{"formula": "Sc8AlInN10", "sg": "P4/m", "xc": "DFT (PBEsol)", "formation enthalpy [eV per atom]": -1.7}